formula & symmetry & system & functional & remark & result \\
\hline
Ni3Ga2Al & P-3m1 & - & DFT (PBEsol) & - & electronic density of states near the Fermi level (within about 0.2 eV) 0.433 states/eV per atom \\
Nd2Cu2Cd & Cmmm & - & PBEsol+U & - & electronic density of states near the Fermi level (within about 0.2 eV) 0.925 states/eV per atom; spin polarisation near the Fermi level 28.29 %; largest single-site spin moment (m$_{max}$) 2.967 μ_B \\
monoclinic Sr$_{3}$Mg$_{2}$Zn$_{7}$(1 0 0) surface & #12 & film 14.0 angstroms in thickness & hybrid DFT (HSE06) & - & electronic density of states near the Fermi level (within about 0.2 eV) 0.495 states/eV per atom \\
WCrO4 & Cmmm & - & hybrid DFT (HSE06) & not the ground state & electronic density of states near the Fermi level (within about 0.2 eV) 0.082 states/eV per atom; spin polarisation near the Fermi level 22.55 %; largest single-site spin moment (m$_{max}$) 2.615 μ_B \\
trigonal Mg$_{2}$Pd$_{4}$In$_{3}$(11$\bar{2}$0) surface & #164 & film 6.8 angstroms in thickness & vdW-DF2 & - & electronic density of states near the Fermi level (within about 0.2 eV) 0.413 states/eV per atom \\
VMo3 & Fm-3m & - & r2SCAN+SOC & - & electronic density of states near the Fermi level (within about 0.2 eV) 0.513 states/eV per atom; average Fermi velocity 6.577 10⁵ m/s \\
Cr$_{2}$Pd$_{2}$C & - & (10$\bar{1}$1)-oriented slab, slab thickness of about 7 Å, indexed in the ordered cell, Cr atoms nearest the surface replaced with Ti & HSEsol & - & electronic density of states near the Fermi level (within about 0.2 eV) 0.531 states/eV per atom \\
orthorhombic ordered Hf$_{0.5}$Zr$_{1.5}$N(0 1 0) surface & #38 & film 11.4 angstroms in thickness & DFT (PBEsol) & - & electronic density of states near the Fermi level (within about 0.2 eV) 0.709 states/eV per atom \\
orthorhombic HfZn$_{2}$Ga$_{2}$(1 1 0) surface & #63 & film 7.6 angstroms in thickness & hybrid DFT (HSE06) & doubtful & electronic density of states near the Fermi level (within about 0.2 eV) 0.241 states/eV per atom \\
TaW$_{4}$Mo$_{4}$ & - & (100)-oriented slab, slab thickness of about 10 Å, surface indexed in the ordered cell & hybrid DFT (HSE06) & - & electronic density of states near the Fermi level (within about 0.2 eV) 0.569 states/eV per atom \\
rhombohedral V$_{7}$Fe$_{6}$(10$\bar{1}$1) surface & #166 & film 11.9 angstroms in thickness & DFT (PBEsol) & doubtful & electronic density of states near the Fermi level (within about 0.2 eV) 1.402 states/eV per atom; spin polarisation near the Fermi level -3.90 %; largest single-site spin moment (m$_{max}$) 2.530 μ_B \\
hexagonal Mg$_{4}$Pt$_{2}$GaSi(11$\bar{2}$0) surface & #187 & film 10.8 angstroms in thickness & hybrid DFT (HSE06) & - & electronic density of states near the Fermi level (within about 0.2 eV) 0.218 states/eV per atom \\
monoclinic Ni$_{4}$ZnAl(1 0 0) surface & #12 & film 3.8 angstroms in thickness & DFT (LDA) & - & electronic density of states near the Fermi level (within about 0.2 eV) 1.063 states/eV per atom \\
orthorhombic HfNiGe$_{2}$ & #31 & - & DFT (r2SCAN) & - & electronic density of states near the Fermi level (within about 0.2 eV) 0.384 states/eV per atom \\
rhombohedral Pd$_{2}$NiAu(11$\bar{2}$0) surface & #166 & film 8.3 angstroms in thickness & hybrid DFT (HSE06) & doubtful: the cells may be in different spin or electronic states, so their differences needn't come from the stated change & electronic density of states near the Fermi level (within about 0.2 eV) 0.264 states/eV per atom; spin polarisation near the Fermi level -24.99 %; largest single-site spin moment (m$_{max}$) 1.450 μ_B \\
Ti2FeIn & P4/mmm & (110) surface, 8.2 Å film & DFT (LDA) & - & electronic density of states near the Fermi level (within about 0.2 eV) 0.993 states/eV per atom \\